Calculated properties

HSE06 predicts that a gallium–vacancy defect pair (GaAl–VAl) in wurtzite AlN in P63mc, #186 (charge -2, spin 1/2, about Cs symmetry, nucleus: N with 3 Al at 1.79 to 1.80 Å, 3.49 Å from the atom with the most spin) has an e²Qq/h (¹⁴N) of -0.43 MHz, a ηQ of 0.07, a net spin within the atom's Voronoi cell of 0.020 electrons, a net s-electron spin within the atom's projector augmented-wave sphere of 0.001 electrons and a p contribution to the site's PAW-sphere spin magnetisation of 0.015 electrons.
r2SCAN predicts that migration of the tantalum interstitial in HfB2 in P6/mmm, #191 has a q_Bader(Ta) at the transition state of 0.34 e, a μ(Ta) at the transition state of 0 μ_B, a relaxation volume at the saddle point of 31.8 Å³, a shortest Ta–B separation in the transition-state geometry of 2.11 Å and a shortest Ta–Hf separation in the transition-state geometry of 2.58 Å.
r2SCAN-D4/SMD//B3LYP-D4 predicts that the cleavage of the Si–O bond by HF in water for the SiH(GeH3)2-OH cluster model of SiGe (3 added explicit waters, c(etchant) = 1 mol/L, along the associative path) (remark: this method missed its lab check) has a G_rel of the reactant complex (RC) at 25 °C, with the infinitely separated reactants set to zero of 14.5 kJ mol⁻¹, a Gibbs energy change at 25 °C on going from the separated reactants to transition state 1 (Si-F formation accompanied by 2 H transfers) of 49.4 kJ mol⁻¹, a G_rel of the intermediate (adduct, 25 °C, separated reactants as reference) of 46.1 kJ mol⁻¹, a G_rel of the second TS (Si–O bond rupture with 2 H transfers, 25 °C, isolated reactants = 0) of 49.9 kJ mol⁻¹ and a ΔG of the product complex vs. separated reactants (25 °C) of 15.2 kJ mol⁻¹.
ωB97M-V/C-PCM//B3LYP-D4 gives the aqueous cleavage of the Zr-O bond of Zr(OH)F2-OZr(OH)3 (a cluster model of ZrO2) by HF with H3O⁺ (3 further explicit waters, etchant at 1 mol/L, its parts already together, a path on which the metal first binds the new group) (remark: this method missed its lab check; includes the metal's uptake of water; the metal may hold too few waters; forms with a further bridge, which can be much lower, were left out) a ΔG of the product complex vs. separated reactants (25 °C) of -218.1 kJ mol⁻¹.